Calculated properties

Compound; Theory; Remark; Minimum thermal conductivity κ_min at 300 K from the Cahill model [W m⁻¹ K⁻¹]; κ_min (Cahill-Pohl, high-T limit) [W m⁻¹ K⁻¹]; Longitudinal sound velocity v_l [km s⁻¹]; v_T [km s⁻¹]
56.5ZnO·13Ga2O3·16.9SnO2·13.6WO3 glass; r²SCAN+rVV10; a learned potential made the glass; 0.90; 1.0; 4.76; 2.45
amorphous Ti40Al33Hf27 oxide; r²SCAN+rVV10; a learned potential made the glass; 1.1; 1.3; 5.93; 3.14
61.3Al2O3·12.6P2O5·19.8SiO2·6.3B2O3 glass; r²SCAN+rVV10; a learned potential made the glass; 1.3; 1.5; 6.77; 3.82
Si67N23H10 glass (at.%, ρ = 2.348 g/cm³); r²SCAN+rVV10; a learned potential made the glass; 1.2; 1.5; 7.83; 4.62
69Ta2O5·26Al2O3·5Ga2O3 glass; r²SCAN+rVV10; a learned potential made the glass; 0.83; 0.91; 4.41; 2.41
Si54H46 glass (at.%, ρ = 1.951 g/cm³); r²SCAN+rVV10; a learned potential made the glass; 1.1; 1.3; 6.48; 3.55
19.1Al2O3·35.5TiO2·32.9ZrO2·12.5La2O3 glass; r²SCAN+rVV10; a learned potential made the glass; 1.1; 1.3; 5.91; 3.11
Ge14Se19S67 glass; r²SCAN+rVV10; "a learned potential made the glass; its conductivities tend to be high"; 0.28; 0.28; 2.27; 1.22
Al0.57Si0.43O0.703N0.675 glass; r²SCAN+rVV10; a learned potential made the glass; 1.5; 2.1; 8.81; 4.98
(SiO2)0.86(TiO2)0.14 glass; r²SCAN+rVV10; "a learned potential made the glass; the cells have voids"; 0.99; 1.1; 5.56; 3.26
66.4Ta2O5·27.6TiO2·6Nb2O5 glass; r²SCAN+rVV10; a learned potential made the glass; 0.81; 0.88; 4.28; 2.37
Si16C63N7H14 glass (at.%, ρ = 2.438 g/cm³); r²SCAN+rVV10; a learned potential made the glass; 1.7; 2.9; 10.6; 6.06
B19C61N8H12 glass (at.%, ρ = 2.647 g/cm³); r²SCAN+rVV10; "a learned potential made the glass; the glass is under strong stress"; 1.9; 4.5; 13.3; 7.59
78ZnO·22SiO2 glass; r²SCAN+rVV10; a learned potential made the glass; 0.97; 1.1; 5.24; 2.61
amorphous In66Mg29Ge5 oxide; r²SCAN+rVV10; a learned potential made the glass; 0.94; 1.1; 5.19; 2.63
amorphous Si70Sr30 oxynitride with 18% N; r²SCAN+rVV10; a learned potential made the glass; 1.0; 1.1; 5.59; 3.19